MgTiTa(1 1 0) surface (space group P4/nmm, tetragonal), 6.9 Å thick layer by HSEsol → computed band gap 0.00 eV
LiC₂H₃O₅ (space group P1, triclinic), N on the O site (N(O)) (site 4 of 5), substitution level 1/20 by CAM-B3LYP → computed gap between filled and empty levels 3.893 eV, net spin moment of the cell 1 μB, largest spin moment on one atom 0.271 μB
BaSr₂Zn₄(1 0 0) surface (space group Immm, orthorhombic), 6.6 Å thick layer by PET-OMat-S (machine-learned potential) → surface energy 0.43 J/m²
CsNa₂As (space group Pmmn, orthorhombic), neutral As vacancy (V(As)), 32-atom cell, chemical potentials of the pure elements by MS0 (remark: doubtful: it includes the strain energy of another functional's geometry) → formation energy 2.85 eV
ordered Na₀.₅Li₀.₅O(112̄0) surface (space group P6₃/mmc, hexagonal), 8.2 Å thick layer by HSE06 hybrid DFT → computed band gap 3.66 eV
WSe2 (space group P-6m2), Ta substituting for W (site 1 of 3), 1 in 12 by rVV10 (remark: doubtful) → net spin moment of the cell 0.191 μB, largest spin moment on one atom 0.039 μB
InAl3O6 (space group Cm) by GGA-PBEsol → formation energy -2.63 eV per atom
Lu3Pd4 (space group R-3) by HSE06 hybrid DFT → density of states within about 0.4 eV of the Fermi level 0.370 states/eV per atom